Computed values

* ordered In0.5Al0.5P (P-4m2), zirconium substituting for indium: r2SCAN with HSE06 band edges (remark: a further charge may be stable; this method missed its lab check) highest stable charge state 1 e, lowest stable net charge 0.00 e
* ordered Ga0.875Al0.125As (F-43m), magnesium substituting for gallium, ordered alloy, 24g Wyckoff site, 4-fold As coordination, average bond length 2.46 Å: DFT-HSE06 (remark: not checked against measurements) highest stable charge state 0.00 e, lowest stable net charge -1 e